Crystal & Space group & System & Method & Result \\
\hline
ZnRu$_{4}$Hf$_{3}$ & P4/mmm & - & r2SCAN & interband ε2 (0.5 eV) 33; interband ε2 (0.75 eV) 17; interband ε2 (1 eV) 10; interband ε2 (1.25 eV) 12; interband ε2 (1.5 eV) 15; interband ε2 (2 eV) 21 \\
HfSc$_{2}$Li$_{3}$S$_{6}$ & C2/m & - & r2SCAN & electrons per atom (filled shells, Sc 3d) 1.7; electrons per atom (filled shells, Hf 5d) 2.7; electrons per atom (filled shells, S 3p) 4.9; band centre from the Fermi level (filled shells, S 3p) -4.55 eV \\
Hf3VMn8 & P3m1 & - & r2SCAN & bulk modulus 88 GPa \\
Sn$_{3}$Au$_{8}$ & C2/m & - & r2SCAN & absorption of a small sphere in water (400 to 700 nm) 15 μm²/μm³; absorption of a small sphere in water (700 to 1350 nm) 3.2 μm²/μm³ \\
SnZn$_{3}$La$_{4}$ & R$\bar{3}$m & 119Sn Mössbauer spectrum & r2SCAN & isomer shift against CaSnO3 or SnO2 (Sn) 1.99 mm/s; quadrupole splitting (Sn) -0.23 mm/s; field gradient Vzz (Sn) 2.77 ×10²¹ V/m²; field gradient's asymmetry (Sn) 0.00 \\
Pd$_{6}$Sr$_{5}$P$_{6}$ & Pmma & - & r2SCAN & electrons per atom (filled shells, Pd 4d) 9.4; band centre from the Fermi level (filled shells, Pd 4d) -3.20 eV; electrons per atom (filled shells, P 3p) 4.1; band centre from the Fermi level (filled shells, P 3p) -3.21 eV \\
WGdO$_{4}$I & C2/m & - & r2SCAN & mean Bader basin volume (Gd) 15.4 Å³; mean Bader basin volume (W) 11.4 Å³; mean Bader basin volume (O) 16.4 Å³; mean Bader basin volume (I) 43.0 Å³ \\
ZnAgY & P6$_{3}$/mmc & - & r2SCAN & elastic constant (C11) 136 GPa; elastic constant (C12) 74.7 GPa; elastic constant (C13) 52.2 GPa; elastic constant (C33) 65.3 GPa; elastic constant (C44) 14.1 GPa \\
ordered ZrTe$_{0.5}$S$_{1.5}$ & C2/m & - & r2SCAN+rVV10 & computed least direct gap with spin-orbit coupling 0.24 eV \\
Ir$_{3}$Sr$_{2}$O$_{9}$ & I23 & - & r2SCAN & nearest neighbours (Ir–O) 1.96 Å; nearest neighbours (Sr–O) 2.54 Å \\
HfNd$_{2}$S$_{5}$ & Pnma & - & r2SCAN shifted to the HSE06 gap & refractive index at long wavelengths 2.77; electronic permittivity 7.68; refractive index at 589 nm 3.00; birefringence at long wavelengths 0.071; birefringence at 589 nm 0.103; onset of direct absorption at 1 per μm 2.50 eV \\
PdCo$_{2}$Te$_{3}$ & P2$_{1}$/m & - & r2SCAN+rVV10 & states at Fermi level with spin-orbit coupling 0.53 per eV per atom \\
NiFeHfSc & P4mm & - & r2SCAN & quadrupole coupling size (Hf) 578 MHz; highest NQR line (Hf) 122 MHz; field gradient Vzz (Fe) 1.22 ×10²¹ V/m²; field gradient's asymmetry (Fe) 0.86; field gradient Vzz (Ni) -0.48 ×10²¹ V/m²; field gradient's asymmetry (Ni) 0.72 \\
UBiS$_{4}$ & P2/m & - & r2SCAN+rVV10 & electron mass within layers 4.9 m_e; electron density of states mass 10 m_e; effective density of conduction states at 300 K 7.9e+20 per cm³; distance to the next conduction band of its spin 0.06 eV; hole density of states mass 22 m_e; effective density of valence states at 300 K 2.6e+21 per cm³ \\
Fe$_{2}$Ra$_{2}$RbF$_{9}$ & P1 & - & r2SCAN+U & electron mass (at 7° from [1−10]) 8.9 m_e; electron mass (at 10° from [110]) 12 m_e; electron mass (at 12° from the normal to the ab plane) 17 m_e \\
V2MoSiO6 & P1 & - & r2SCAN+U & energy above hull 107 meV/atom; density 5.35 g/cm³ \\
Co$_{3}$Na$_{5}$F$_{14}$ & P2$_{1}$/c & - & r2SCAN+U & electrons per atom (filled shells, Co 3d) 6.6; band centre from the valence band top (filled shells, Co 3d) -4.38 eV; electrons per atom (filled shells, F 2p) 5.7; band centre from the valence band top (filled shells, F 2p) -2.14 eV \\
double perovskite InBa$_{2}$SbO$_{6}$ & - & - & HSE06 & computed least direct gap 2.62 eV; computed band gap with spin-orbit coupling 2.62 eV; computed least direct gap with spin-orbit coupling 2.62 eV \\
CsNbO$_{8}$P$_{2}$ & P2$_{1}$/c & - & r2SCAN & electrons per atom (filled shells, O 2p) 5.0; band centre from the valence band top (filled shells, O 2p) -2.57 eV \\
CaSb$_{2}$F$_{8}$ & C2/m & - & r2SCAN+rVV10 & quadrupole coupling size (Sb) 427 MHz; highest NQR line (Sb) 126 MHz \\
AlNi$_{9}$As$_{2}$ & P4/mmm & - & r2SCAN & interband ε2 (0.5 eV) 41; interband ε2 (0.75 eV) 38; interband ε2 (1 eV) 44; interband ε2 (1.25 eV) 66; interband ε2 (1.5 eV) 57; interband ε2 (2 eV) 26 \\
AlAcNa$_{2}$H$_{8}$ & P2/m & - & r2SCAN & formation energy -0.34 eV per atom \\
ordered Cr$_{3}$Ga$_{0.5}$Al$_{0.5}$ & Pm$\bar{3}$ & - & r2SCAN & reflectance (450 nm) 49 %; reflectance (550 nm) 49 %; reflectance (633 nm) 47 %; reflectance (650 nm) 48 % \\
monoclinic Sr4SbPBr2 & #10 & - & r2SCAN+rVV10 & computed band gap 1.22 eV \\